Calculated properties

- amorphous gallium-zinc oxide (1:1 Ga:Zn), O atom (bonded to 1 Ga and 3 Zn; 3.35 Å from the defect) at interstitial H (charge -1; as a hydroxyl; nearest metals Zn at 2.3 Å, Zn at 2.5 Å, Zn at 2.6 Å, Zn at 2.6 Å and Ga at 2.8 Å): r2SCAN (remark: not checked against measurements; a learned potential made the glass; metals trap two of the electrons; without the cell's charged background, about 0.2 eV higher per unit of positive charge; with the core hole its sign may differ) initial-state O 1s core-level binding energy shift relative to the O average in the defect-free film 0.01 eV, defect-induced initial-state shift in the O 1s binding energy of the same atom -0.32 eV
- amorphous In-Ga oxide (In:Ga = 1:1), O atom (bonded to 2 In and 1 Ga; 2.69 Å from the defect) at an O vacancy holding one H (charge -1; as H on metal; the missing O was bonded to 2 In and 2 Ga; nearest metals Ga at 1.9 Å, In at 2.1 Å, In at 2.2 Å, Ga at 2.3 Å and Ga at 3.6 Å): r2SCAN (remark: not checked against measurements; a learned potential made the glass; metals trap two of the electrons, and in HSE06 such forms are almost never as stable as charge +1; without the cell's charged background, about 0.2 eV higher per unit of positive charge; with the core hole its sign may differ) initial-state O 1s core-level binding energy shift relative to the O average in the defect-free film -0.29 eV, defect-induced initial-state shift in the O 1s binding energy of the same atom 0.01 eV
- amorphous indium-zinc oxide (1:1 In:Zn), O atom (bonded to 3 In; 3.26 Å from the defect) at an O vacancy (charge 0; the missing O was bonded to 1 In and 3 Zn; nearest metals In at 1.9 Å, Zn at 2.0 Å, Zn at 2.3 Å, Zn at 2.4 Å and In at 2.9 Å): r2SCAN (remark: not checked against measurements; a learned potential made the glass; it may ionize in a larger cell; with the core hole its sign may differ) initial-state O 1s core-level binding energy shift relative to the O average in the defect-free film -0.60 eV, defect-induced initial-state shift in the O 1s binding energy of the same atom -0.14 eV
- amorphous Ga-Zn oxide (Ga:Zn = 2:1), O atom (bonded to 2 Ga and 1 Zn; 3.22 Å from the defect) at an O vacancy (charge 0; the missing O was bonded to 3 Ga; nearest metals Ga at 1.4 Å, Ga at 1.6 Å, Ga at 2.0 Å, Zn at 3.4 Å and Ga at 3.5 Å): r2SCAN (remark: not checked against measurements; a learned potential made the glass; with the core hole its sign may differ) initial-state O 1s core-level binding energy shift relative to the O average in the defect-free film -0.37 eV, defect-induced initial-state shift in the O 1s binding energy of the same atom 0.20 eV
- amorphous indium gallium zinc oxide with an atomic ratio of In:Ga:Zn = 5:1:6, O atom (bonded to 1 In and 3 Zn; 3.69 Å from the defect) at an O vacancy with one H 2.5 Å away (charge -1; as H on metal; the missing O was bonded to 2 In and 2 Zn; the metals nearest to the vacant site are In at 1.6 Å, In at 1.9 Å, In at 2.5 Å, Zn at 2.5 Å and Zn at 2.8 Å): r2SCAN (remark: not checked against measurements; a learned potential made the glass; it may ionize in a larger cell; metals trap two of the electrons, and in HSE06 such forms are almost never as stable as charge +1; includes a lasting rearrangement of the glass; without the cell's charged background, about 0.2 eV higher per unit of positive charge; with the core hole its sign may differ) initial-state O 1s core-level binding energy shift relative to the O average in the defect-free film -0.08 eV, defect-induced initial-state shift in the O 1s binding energy of the same atom -0.08 eV
- amorphous gallium-zinc oxide (1:2 Ga:Zn), O atom (bonded to 1 Ga and 2 Zn; 2.54 Å from the defect) at an O vacancy (charge +2; the missing O was bonded to 1 Ga and 3 Zn; nearest metals Ga at 1.8 Å, Zn at 2.2 Å, Zn at 2.3 Å, Zn at 2.3 Å and Zn at 3.1 Å): r2SCAN (remark: not checked against measurements; a learned potential made the glass; without the cell's charged background, about 0.2 eV higher per unit of positive charge; with the core hole its sign may differ) initial-state O 1s core-level binding energy shift relative to the O average in the defect-free film -0.61 eV, defect-induced initial-state shift in the O 1s binding energy of the same atom 0.32 eV
- amorphous indium-zinc oxide (2:1 In:Zn), O atom (bonded to 2 In and 2 Zn; 2.93 Å from the defect) at interstitial H (charge +1; as a hydroxyl; nearest metals Zn at 2.4 Å, Zn at 2.5 Å, Zn at 2.5 Å, In at 2.8 Å and Zn at 2.9 Å): r2SCAN (remark: not checked against measurements; a learned potential made the glass; without the cell's charged background, about 0.2 eV higher per unit of positive charge; with the core hole its sign may differ) initial-state O 1s core-level binding energy shift relative to the O average in the defect-free film -0.02 eV, defect-induced initial-state shift in the O 1s binding energy of the same atom 0.15 eV
- amorphous indium-zinc oxide (1:5 In:Zn), O atom (bonded to 2 In and 2 Zn; 3.93 Å from the defect) at an O vacancy with one H 2.7 Å away (charge -1; as H on metal; the missing O was bonded to 4 Zn; the metals nearest to the vacant site are Zn at 1.6 Å, Zn at 1.7 Å, Zn at 1.7 Å, Zn at 2.8 Å and Zn at 3.1 Å): r2SCAN (remark: not checked against measurements; a learned potential made the glass; metals trap two of the electrons, and in HSE06 such forms are almost never as stable as charge +1; without the cell's charged background, about 0.2 eV higher per unit of positive charge; with the core hole its sign may differ) initial-state O 1s core-level binding energy shift relative to the O average in the defect-free film 0.09 eV, defect-induced initial-state shift in the O 1s binding energy of the same atom -0.19 eV
- amorphous In-Ga-Zn oxide (In:Ga:Zn = 1:3:2), O atom (neighbours Ga at 1.81 Å (which has 5 O), Zn at 1.87 Å (5 O), Zn at 2.01 Å (4 O); 3.03 Å from the defect) at an O vacancy holding one H (charge +1; as H on metal; the missing O was bonded to 3 Ga; nearest metals Ga at 1.8 Å, Ga at 1.8 Å, Ga at 3.3 Å, Ga at 3.4 Å and Ga at 3.4 Å): r2SCAN (remark: not checked against measurements; a learned potential made the glass; without the cell's charged background, about 0.2 eV higher per unit of positive charge; with the core hole its sign may differ) initial-state O 1s core-level binding energy shift relative to the O average in the defect-free film -0.81 eV, defect-induced initial-state shift in the O 1s binding energy of the same atom -0.66 eV
- amorphous indium gallium zinc oxide with an atomic ratio of In:Ga:Zn = 1:1:2, O atom (neighbours Ga at 1.86 Å (which has 4 O), Zn at 1.92 Å (4 O), In at 2.16 Å (6 O); 2.36 Å from the defect) at interstitial H (charge -1; as H on metal; nearest metals Zn at 1.6 Å, Ga at 1.8 Å, Zn at 2.9 Å, Ga at 3.0 Å and Ga at 3.3 Å): r2SCAN (remark: not checked against measurements; a learned potential made the glass; usually not the lowest form at this charge; includes a lasting rearrangement of the glass; without the cell's charged background, about 0.2 eV higher per unit of positive charge; with the core hole its sign may differ) initial-state O 1s core-level binding energy shift relative to the O average in the defect-free film -0.96 eV, defect-induced initial-state shift in the O 1s binding energy of the same atom -1.43 eV
- amorphous indium gallium zinc oxide with an atomic ratio of In:Ga:Zn = 2:1:1, O atom (bonded to 2 In and 1 Ga; 3.42 Å from the defect) at an O vacancy (charge +2; the missing O was bonded to 2 In, 1 Ga and 1 Zn; nearest metals In at 2.1 Å, Ga at 2.4 Å, In at 2.7 Å, Zn at 2.7 Å and In at 3.5 Å): r2SCAN (remark: not checked against measurements; a learned potential made the glass; without the cell's charged background, about 0.2 eV higher per unit of positive charge; with the core hole its sign may differ) initial-state O 1s core-level binding energy shift relative to the O average in the defect-free film 0.21 eV, defect-induced initial-state shift in the O 1s binding energy of the same atom 0.48 eV
- amorphous In-Zn oxide (In:Zn = 5:1), O atom (bonded to 1 In and 2 Zn; to 2 In and 2 Zn without the defect; 3.13 Å from the defect) at interstitial H (charge -1; as a hydroxyl; nearest metals Zn at 2.5 Å, In at 2.7 Å, In at 2.9 Å, In at 2.9 Å and In at 3.1 Å): r2SCAN (remark: not checked against measurements; a learned potential made the glass; it may ionize in a larger cell; metals trap two of the electrons, and in HSE06 such forms are almost never as stable as charge +1; includes a lasting rearrangement of the glass; without the cell's charged background, about 0.2 eV higher per unit of positive charge; with the core hole its sign may differ) initial-state O 1s core-level binding energy shift relative to the O average in the defect-free film -0.52 eV, defect-induced initial-state shift in the O 1s binding energy of the same atom 0.02 eV
- amorphous gallium-zinc oxide (5:1 Ga:Zn), O atom (bonded to 3 Ga; 2.43 Å from the defect) at interstitial H (charge -1; as H on metal; nearest metals Ga at 1.6 Å, Ga at 2.3 Å, Ga at 2.8 Å, Ga at 2.9 Å and Zn at 3.0 Å): r2SCAN (remark: not checked against measurements; a learned potential made the glass; usually not the lowest form at this charge; without the cell's charged background, about 0.2 eV higher per unit of positive charge; with the core hole its sign may differ) initial-state O 1s core-level binding energy shift relative to the O average in the defect-free film 0.07 eV, defect-induced initial-state shift in the O 1s binding energy of the same atom -0.13 eV
- amorphous indium gallium zinc oxide with an atomic ratio of In:Ga:Zn = 2:3:1, O atom (bonded to 2 Ga and 1 Zn; 2.81 Å from the defect) at interstitial H (charge -1; as a hydroxyl; nearest metals Zn at 2.3 Å, Zn at 2.4 Å, In at 2.6 Å, Ga at 2.6 Å and Ga at 2.7 Å): r2SCAN (remark: not checked against measurements; a learned potential made the glass; metals trap two of the electrons, and in HSE06 such forms are almost never as stable as charge +1; includes a lasting rearrangement of the glass; without the cell's charged background, about 0.2 eV higher per unit of positive charge; with the core hole its sign may differ) initial-state O 1s core-level binding energy shift relative to the O average in the defect-free film -0.06 eV, defect-induced initial-state shift in the O 1s binding energy of the same atom 0.50 eV
- amorphous indium gallium zinc oxide with an atomic ratio of In:Ga:Zn = 3:2:1, O atom (neighbours In at 2.13 Å (which has 5 O), In at 2.16 Å (6 O), In at 2.21 Å (6 O), In at 2.35 Å (5 O)), melt-quench model no. 4, without defects: r2SCAN (remark: not checked against measurements; a learned potential made the glass) initial-state O 1s core-level binding energy shift relative to the O average in the defect-free film -0.06 eV
- amorphous indium-zinc oxide (1:2 In:Zn), O atom (bonded to 2 In and 2 Zn; 3.66 Å from the defect) at an O vacancy (charge 0; the missing O was bonded to 2 In and 1 Zn; nearest metals In at 1.6 Å, Zn at 1.6 Å, In at 2.1 Å, Zn at 2.9 Å and Zn at 3.2 Å): r2SCAN (remark: not checked against measurements; a learned potential made the glass; with the core hole its sign may differ) initial-state O 1s core-level binding energy shift relative to the O average in the defect-free film -0.47 eV, defect-induced initial-state shift in the O 1s binding energy of the same atom -0.02 eV
- amorphous gallium-zinc oxide (1:5 Ga:Zn), O atom (bonded to 4 Zn; 2.84 Å from the defect) at interstitial H (charge -1; as H on metal; nearest metals Zn at 1.6 Å, Zn at 1.7 Å, Zn at 2.7 Å, Zn at 2.9 Å and Zn at 3.0 Å): r2SCAN (remark: not checked against measurements; a learned potential made the glass; usually not the lowest form at this charge; includes a lasting rearrangement of the glass; without the cell's charged background, about 0.2 eV higher per unit of positive charge; with the core hole its sign may differ) initial-state O 1s core-level binding energy shift relative to the O average in the defect-free film 0.26 eV, defect-induced initial-state shift in the O 1s binding energy of the same atom 0.10 eV
- amorphous indium gallium zinc oxide with an atomic ratio of In:Ga:Zn = 3:1:1, O atom (bonded to 3 In; to 4 In without the defect; 1.47 Å from the defect) at an O vacancy (charge +2; the missing O was bonded to 4 In; nearest metals In at 2.2 Å, In at 2.5 Å, In at 2.6 Å, In at 2.7 Å and In at 3.1 Å): r2SCAN (remark: not checked against measurements; a learned potential made the glass; without the cell's charged background, about 0.2 eV higher per unit of positive charge; with the core hole its sign may differ) initial-state O 1s core-level binding energy shift relative to the O average in the defect-free film 0.57 eV, defect-induced initial-state shift in the O 1s binding energy of the same atom -0.31 eV
- amorphous indium gallium zinc oxide with an atomic ratio of In:Ga:Zn = 4:1:1, O atom (bonded to 3 In and 1 Zn; 2.39 Å from the defect) at two interstitial H from a split H2 (charge 0; as one H on metal and a hydroxyl; the metals nearest to either H are In at 1.8 Å, In at 2.6 Å, In at 2.6 Å, In at 2.6 Å and In at 2.7 Å): r2SCAN (remark: not checked against measurements; a learned potential made the glass; with the core hole its sign may differ) initial-state O 1s core-level binding energy shift relative to the O average in the defect-free film -0.12 eV, defect-induced initial-state shift in the O 1s binding energy of the same atom 0.04 eV
- amorphous In-Ga oxide (In:Ga = 2:1), O atom (bonded to 3 In and 1 Ga; 2.93 Å from the defect) at interstitial H (charge +1; as a hydroxyl; nearest metals In at 2.5 Å, In at 2.5 Å, In at 2.8 Å, In at 3.0 Å and In at 3.1 Å): r2SCAN (remark: not checked against measurements; a learned potential made the glass; without the cell's charged background, about 0.2 eV higher per unit of positive charge; with the core hole its sign may differ) initial-state O 1s core-level binding energy shift relative to the O average in the defect-free film 0.03 eV, defect-induced initial-state shift in the O 1s binding energy of the same atom 0.03 eV
- amorphous In-Ga oxide (In:Ga = 1:5), O atom (bonded to 3 Ga; 3.76 Å from the defect) at interstitial H (charge -1; as H on metal; nearest metals Ga at 1.5 Å, In at 2.5 Å, Ga at 2.8 Å, Ga at 2.9 Å and Ga at 3.2 Å): r2SCAN (remark: not checked against measurements; a learned potential made the glass; usually not the lowest form at this charge; without the cell's charged background, about 0.2 eV higher per unit of positive charge; with the core hole its sign may differ) initial-state O 1s core-level binding energy shift relative to the O average in the defect-free film 0.17 eV, defect-induced initial-state shift in the O 1s binding energy of the same atom 0.15 eV
- amorphous indium gallium zinc oxide with an atomic ratio of In:Ga:Zn = 5:1:3, O atom (bonded to 1 In and 3 Zn; 3.28 Å from the defect) at an O vacancy (charge +2; the missing O was bonded to 2 In and 2 Zn; nearest metals In at 2.1 Å, Zn at 2.2 Å, In at 2.6 Å, Zn at 2.8 Å and In at 3.4 Å): r2SCAN (remark: not checked against measurements; a learned potential made the glass; without the cell's charged background, about 0.2 eV higher per unit of positive charge; with the core hole its sign may differ) initial-state O 1s core-level binding energy shift relative to the O average in the defect-free film -0.27 eV, defect-induced initial-state shift in the O 1s binding energy of the same atom -0.24 eV
- amorphous In2O3 (a-In2O3), O atom (bonded to 4 In; 3.42 Å from the defect) at an O vacancy (charge +2; the missing O was bonded to 3 In; nearest metals In at 2.0 Å, In at 2.1 Å, In at 2.2 Å, In at 3.4 Å and In at 3.6 Å): r2SCAN (remark: not checked against measurements; a learned potential made the glass; without the cell's charged background, about 0.2 eV higher per unit of positive charge; with the core hole its sign may differ) initial-state O 1s core-level binding energy shift relative to the O average in the defect-free film 0.32 eV, defect-induced initial-state shift in the O 1s binding energy of the same atom 0.17 eV
- amorphous In-Ga oxide (In:Ga = 3:1), O atom (bonded to 3 In; 3.61 Å from the defect) at an O vacancy (charge 0; the missing O was bonded to 3 In and 1 Ga; nearest metals In at 1.8 Å, In at 2.0 Å, Ga at 2.1 Å, In at 2.7 Å and Ga at 3.7 Å): r2SCAN (remark: not checked against measurements; a learned potential made the glass; it may ionize in a larger cell; with the core hole its sign may differ) initial-state O 1s core-level binding energy shift relative to the O average in the defect-free film -0.64 eV, defect-induced initial-state shift in the O 1s binding energy of the same atom -0.10 eV